DFT results

Ca1 Sb2 Zn1 [P4/nmm] was studied in PBEsol, where its mass density equals 5.91 g/cm^3 and its DOS at the Fermi level equals 0.17 per eV per atom.
Within r2SCAN+rVV10, SrPtP [P63/mmc] is found to have a net spin moment of 0.0 Bohr magnetons per atom.